Calculated properties

[rev-vdW-DF2] MoO₂Cl₂(ads) → MoOCl₂(ads) + O(ads) on Mo(110) at a NH precoverage of 10.7 nm⁻², 1.12 nm² cell (remark: this method missed its lab check on clean surfaces' barriers; the layer rearranges into a higher form than its reference, and a lower one may exist): activation energy (Ea) relative to the adsorbed reactant state = 0.99 eV, Ea,app (from the gas-phase reactant) = -1.74 eV, difference in gas-referenced transition-state energy between the covered and clean surfaces (covered − clean) = 2.96 eV
[RPBE//rev-vdW-DF2] surface reaction CCHCCHCHO(ads) + O(ads) → CCHCCHCO(ads) + OH(ads) on Ru(0001): E_act vs. separately adsorbed reactants = 1.64 eV
[rev-vdW-DF2//r²SCAN+rVV10] (0001)-oriented GaN whose top Ga sites are 75% OH-covered and otherwise H₂O-covered, etch step *Ga + *OH + HF(g) + H2O(g) → *Ga-F + H2O(g) + H2O(g) (HF turning OH into H2O, with H2O as the proton's relay), 1.05 nm² cell (remark: not checked against measurements; a barrierless path may exist; a lower path may exist; other bonds change too; the polar slab has an unscreened field; the surface is metastable, as it has a lower form): intrinsic barrier from the adsorbed state = 0.45 eV, overall energy barrier, desorption included (largest energy rise from any state to any later state) = 1.10 eV
[r²SCAN+rVV10] wurtzite AlN with Lu on 8.33% of the cation sites, (0001) film at +2% biaxial strain, one quasi-random Al44Lu4N48 cell: mean Z*⊥(Al), perpendicular to c = 2.56 e, mean Born dynamical charge of Al along [0001] or [001] (c axis) = 2.74 e, mean Z*⊥(Lu), perpendicular to c = 2.80 e, mean Born dynamical charge of Lu along [0001] or [001] (c axis) = 3.20 e, mean Z*⊥(N), perpendicular to c = -2.58 e, mean Born dynamical charge of N along [0001] or [001] (c axis) = -2.78 e
[transition-state theory on rev-vdW-DF2//r²SCAN+rVV10] bare W(110), reaction HfCl4 → HfCl3* + Cl* at a full inhibitor layer of iodoethane (bound by EtI → C2H4* + I* + ½ H2; 2.7 per nm²), less one molecule per cell,, 1.48 nm² cell, gas at 10 Pa (remark: not checked against measurements; a lower path may exist; from a constrained structure, not a true saddle; the inhibitors move aside, over an unknown barrier; the reference layer relaxed to a lower form; the top may be a constrained point on the way into the layer; with estimated vibrations): lg(k/s⁻¹) for the reaction starting from the adsorbed state, 250 °C = 1.7
[LAK on r²SCAN geometries] In₂O₃ in the amorphous phase, O atom (bonded to 4 In at 2.15 to 2.24 Å) (the higher in coupling of 2 such), defect-free, quenched sample 3 (remark: such values missed their lab check; a learned potential made the glass): ¹⁷O C_Q = -2.09 MHz
[HSE06 on r²SCAN geometries] ruthenium interstitial in amorphous GeSe₂, charge 0, mean over cells (remark: not checked against measurements; a learned potential made the glass; a saddle is unconfirmed; the guest binds to a flaw of the glass in some cells; an electronic state is unsure; a lower path may be missing): overall barrier to travel 10 Å from the most stable position = 3.52 eV
[HSE06 on r²SCAN geometries] amorphous In-Ga oxide (In:Ga = 1:2), In atom (with a share of the trapped electrons; neighbours O at 2.06, 2.18, 2.21 and 2.35 Å; nearest metal In at 2.77 Å; 3.78 Å from the defect) at interstitial H (charge -1; as a hydroxyl; nearest metals Ga at 2.3 Å, Ga at 2.5 Å, In at 2.7 Å, Ga at 2.9 Å and In at 3.1 Å) (remark: such values missed their lab check, which had only other elements; a learned potential made the glass; metals trap two of the electrons, and in HSE06 such forms are almost never as stable as charge +1): ¹¹⁵In NMR quadrupolar coupling parameter C_Q = 329 MHz, EFG asymmetry parameter η = 0.87
[r²SCAN+SOC + Boltzmann transport with a constant mean free path] titanium tin carbide MAX phase, r2SCAN structure (remark: the same calculation in r2SCAN missed its lab check; so anisotropic that a polycrystal's value can lie far from the mean): Hall carrier density at 295 K from the absolute value of the average Hall coefficient = 4.09 ×10²² cm⁻³, ratio of Hall mobility to mean free path (in nm) at 295 K = 1.16 cm²/(V s)
[LDA] a 3-layer stack of BN in Ab Ba Ab stacking, sites lettered from the bottom, anions in capitals (remark: not checked against measurements): average electrostatic potential at the atoms of layer 2 relative to those of layer 1 (layers numbered from the bottom) = 16.9 mV, average electrostatic potential at the atoms of layer 3 relative to those of layer 2 (layers numbered from the bottom) = -16.9 mV
[r²SCAN+rVV10] thiophene adsorbed on amorphous Si3N4 with 4.3 NH2 and 4.3 NH per nm², coverage 0.86 per nm², intact (remark: not checked against measurements; one small patch, and a learned potential made the glass; the surface is metastable, as it has a lower form): adsorbate binding energy Eb (more negative = stronger binding) = -0.55 eV
[rev-vdW-DF2] CH₂CCH* → CH₂CC* + H* on Ir(211) (remark: not checked against measurements): reaction energy relative to isolated adsorbed species, without coadsorbate interactions = -0.41 eV
[r²SCAN on r²SCAN+rVV10 geometries] BPSG (Si₂₈B₆P₄O₇₅ model, Si:B:P = 14:3:2), reaction P=O + H2O → P(OH)-OH of one molecule with one P=O bond, at one 1.45 Å bond picked as typical, with the attacked P bonded to O at 1.45, O at 1.57, O at 1.57 and O at 1.58 Å, and the double bond's O to P at 1.45 Å, the 1st of 2 such (remark: not checked against measurements; the glass is a bond-switching model; other bonds change too): reactant complex energy with respect to the isolated molecule and the empty glass = -0.42 eV
[PBEsol on r²SCAN geometries] titanium(III) nitride (TiN) in Fm3̄m, vacancy-mediated migration of Si, on Ti's site, paired with a vacancy of Ti (remark: not checked against measurements): impurity–vacancy binding energy (positive if attractive) = 0.32 eV
[r2SCAN] amorphous In-Ga-Zn oxide (In:Ga:Zn = 1:3:2), O atom (bonded to 2 Ga and 1 Zn; 2.76 Å from the defect) at an O vacancy (charge +2; the missing O was bonded to 1 In and 2 Ga; nearest metals Ga at 2.3 Å, In at 2.3 Å, Ga at 2.8 Å, Ga at 3.2 Å and Ga at 3.2 Å) (remark: not checked against measurements; a learned potential made the glass; without the cell's charged background, about 0.2 eV higher per unit of positive charge; with the core hole its sign may differ): O 1s binding energy shift in the initial-state approximation, relative to the O mean in the pristine film = -0.09 eV, initial-state O 1s core-level binding energy shift relative to the same atom in the defect-free structure = 0.19 eV
[CCSD(T)//ωB97X-D3(BJ)] gas-phase reaction Si(CH3)3(N(CH3)2) + Si(O)(OSiH3)3 → Si(CH2)(CH3)2(N(CH3)2) + Si(OH)(OSiH3)3, second reactant: a molecular model of a non-bridging oxygen, which is an Si-O radical; surface modeled: silica (remark: not checked against measurements): ΔrH(298 K) = -94.4 kJ mol⁻¹
[LAK ΔSCF on r²SCAN geometries] amorphous HfO₂ sandwiched between TiN(001) electrodes with 5.2 additional O atoms/nm², N atom (bonded to 1 N at 1.38 Å and 3 Ti at 2.10 to 2.25 Å; bonded to the added N; in the electrode's outer plane) at interstitial N (1.2 Å outside the electrode's outer plane) in a stack (remark: atoms' shifts narrowly missed their lab check; one small model of the interface; the stack has a lower, rebuilt form; includes a wider rearrangement of the stack): N 1s core-level shift relative to the same atom in the defect-free structure = 1.36 eV
[DD-RSH-CAM] β-yttrium(III) fluoride, Ge replacing Y (Ge_Y): r_min(Ge–F), charge state q = +1 = 1.74 Å, off-centre displacement of the Ge atom at charge +1 = 0.50 Å, r_min(Ge–F), charge state q = -1 = 1.91 Å, off-centre displacement of the Ge atom at charge -1 = 0.34 Å, r_min(Ge–F), charge state q = -2 = 2.27 Å, off-centre displacement of the Ge atom at charge -2 = 0.38 Å
[HSE06-D3(BJ)//r²SCAN+rVV10] amorphous SiO2 with 4.1 OH per nm², reaction O-H* + HfCpCl3 → O-Hf(C5H5)Cl2* + HCl (HfCpCl3 = trichloro(cyclopentadienyl)hafnium) at a full inhibitor layer of (dimethylamino)trimethylsilane (bound by SiMe3(NMe2) + H* → SiC3H9* + C2H7N; 2.8 per nm²), less one molecule per cell,, 1.45 nm² cell (remark: not checked against measurements; one patch of a glass that a learned potential made; the slab has a lower form): transition-state level, with the zero of energy at the separated reactants = -0.04 eV, transition-state energy relative to the adsorbed state = 0.83 eV, ETS(inhibited) − ETS(uninhibited), each at its best site = 0.46 eV, reaction energy to the adsorbed products, relative to the separated reactants = -0.27 eV, energy of the separated products relative to the separated reactants = -0.04 eV
[HSE06 at r²SCAN's lattice] hafnium zirconate (HfZrO₄) in Pc, N interstitial (Nᵢ), polar orthorhombic phase, Hf and Zr in alternate (001) planes, charge -1, at a 3-fold site of O, C1 symmetry: nitrogen–oxygen bond distance in the defect center = 1.449 Å
[r2SCAN] AlZr₃ in Pm3̄m, V_Zr–V_Al complex (remark: not checked against measurements): pairing energy (energy cost of separating the pair) for Al vacancy and Zr vacancy = 0.20 eV
[PBEsol on r²SCAN+rVV10 geometries] free-standing (001) slab of polar orthorhombic (Pca21) HfO₂ with 6 cation layers, polar axis c, 1×2 cell, with 2 × (OH⁻ added on the positive face and H⁺ added on the negative face), doped with 1 Ca for Hf and 1 O vacancy per 52 Å² cell, dopants in the outermost cation layer at the polarization's positive face (remark: not checked against measurements): solution energy (taking up rock-salt CaO and giving off monoclinic HfO2) = -0.604 eV per Ca
[detailed balance with unit sticking on RPBE//rev-vdW-DF2] SiH2Cl2 adsorbed on Si-terminated Mo5Si3(110) (remark: the same calculation in rev-vdW-DF2 missed its lab check on binding energies): log10 k_des(200 °C) in s⁻¹ = 12.0, log10 k_des(300 °C) in s⁻¹ = 12.8, log10 k_des(400 °C) in s⁻¹ = 13.3
[HSE06 ΔSCF on r²SCAN+rVV10 geometries] pristine monoclinic HfO₂(001), F atom (bonded to 2 Hf of the surface) of reacted WF6 (split into F5OW (with O from the slab, on Hf) and F (on Hf)), coverage 0.95 per nm² (remark: its lab check passed, but had no case like this; the surface is metastable, as it has a lower form; other products may be lower): F 1s BE (vs. E_vac of the adsorbate-free surface, one-point calibration to experiment) = 690.90 eV
[HSE06] diamond cubic Si in Fd-3m, S on Si's site next to a vacancy of Si, charge +1, spin 1/2, about Cs symmetry, nucleus: Si with 4 Si at 2.35 to 2.36 Å, 3.83 Å from the atom with the most spin, mean of 2 alike (remark: the isotropic part lacks core polarization): Fermi-contact hyperfine coupling a for silicon-29 = -27.6 MHz, anisotropic HF interaction constant b for ²⁹Si (defined by A∥ = a + 2b) = -4.84 MHz
[BEEF-vdW on rev-vdW-DF2 geometries] adsorbate-free Cu(111) surface, ordered monolayer of the alkyne C6H10 (R-C≡CH → RCC* + ½ H2, R = butyl), 3.64 molecules per nm², 1 per cell (remark: this kind of calculation missed its lab check; such changes were mostly too negative): change in work function after coating (Δφ) = -1.64 eV
[r²SCAN+rVV10//rev-vdW-DF2] the reaction CH3CH(CH3)CH3* → CH3CH(CH2)CH3* + H* on Al-terminated θ-CuAl2(001) (remark: not checked against measurements): reaction energy relative to isolated adsorbed species, without coadsorbate interactions = 0.40 eV
[ωB97X-D3(BJ)] gaseous IrCl4, name: iridium tetrachloride: r(Ir-Cl) (center to ligand) = 2.214 Å, smallest Cl–Ir–Cl valence angle = 90 deg, largest Cl–Ir–Cl bond angle = 180 deg
[r²SCAN-D4//ωB97X-D3(BJ)] gas-phase dissociation Hf(CF3)(OMe)3 → Hf(CF3)(OMe)2 + OCH3 (remark: not checked against measurements): dissociation energy at 0 K = 5.24 eV
[CCSD(T)//ωB97X-D3(BJ)] gas-phase dissociative electron attachment e⁻ + Si(NMe2) → Si⁻ + NMe2 (remark: not checked against measurements): minimum energy thermochemically required for the reaction at 0 K = 2.54 eV
[rev-vdW-DF2] Al(CH₃O)Cl on Al-terminated Al₃Ta(110) (remark: this method missed its lab check): formation energy with Al(s), CH₄(g), H₂O(g), HCl(g) and H₂(g) as reference species = -2.26 eV
[scalar-relativistic MP2] isolated neutral V–Co atom pair, lowest electronic state found, relative to the separate atoms (remark: not checked against measurements): E_int at R = 0.25 Å = 6924.9 eV, E_int at R = 0.3 Å = 4432.9 eV, E_int at R = 0.4 Å = 2116.4 eV, E_int at R = 0.45 Å = 1535.7 eV, E_int at R = 0.5 Å = 1076.8 eV, E_int at R = 0.6 Å = 539.3 eV